DFT results

gaseous SnMe2I2⁺, doublet, rearranged, cation of: diiododimethyltin / ωB97X-D3(BJ) / zero-point energy: 2.029 eV